Simulation summary

Formula  Symmetry  Method  Computed onset energy in excess of the band gap E_g [eV]  Optical absorption edge at 10 μm⁻¹ (direct transitions only) [eV]  α_direct at λ = 589 nm [per μm]  Maximum theoretical PV efficiency for a 0.5-micrometer-thick absorber (direct absorption only) [%]
CaNi2O4  I41/amd, No. 141  r2SCAN+U shifted to the HSE06 gap  0.42  2.59  0.00  11.2
Cs2SnI2Br4  I4/mmm  r2SCAN+rVV10 shifted to the HSE06 gap  0.49  2.98  1.8  15.9
Cs4InAsCl12  P4/mmm, No. 123  r2SCAN+rVV10 shifted to the HSE06 gap  0.26  2.24  5.8  20.6
K2CuNbS4  Fddd, No. 70  r2SCAN+rVV10 shifted to the HSE06 gap  0.38  3.28  0.00  6.1
Cu2CdSiSe4  Pmn21  r2SCAN shifted to the HSE06 gap  0.13  3.03  3.9  26.9
Na2PbCoO4  I-4, No. 82  r2SCAN+U shifted to the HSE06 gap  0.36  2.39  7.1  20.2
TlCuAsBr6  C2, No. 5  r2SCAN+rVV10 shifted to the HSE06 gap  0.13  1.66  1.8  27.0
Mg2Nb2MoO8  C2/c, No. 15  r2SCAN+U shifted to the HSE06 gap  0.07  1.59  26  29.4
ordered Cd0.5Zn0.5S  I-42d, No. 122  r2SCAN shifted to the HSE06 gap  0.04  3.82  0.00  9.8
Sr4Bi2O  I4mm, No. 107  r2SCAN shifted to the HSE06 gap+SOC  0.21  1.83  15  24.5
Sr6Ni5O15  R32, No. 155  r2SCAN+U shifted to the HSE06 gap  0.09  2.77  0.00  13.5
KEuCuH4  P21/m, No. 11  r2SCAN shifted to the HSE06 gap  0.02  2.43  0.00  17.3